compound	case	functional	remark	lowest formation energy plus long-range migration barrier (charge +1) [eV]
interstitial H in a-InGaZnO$_4$ cooled at a rate of 3 K ps⁻¹	168-atom cell, configuration 4, Fermi energy at the conduction band edge, ½H$_2$ reference	HISS	a learned potential made the glass; the activation energy is too high, to judge by measurements	0.79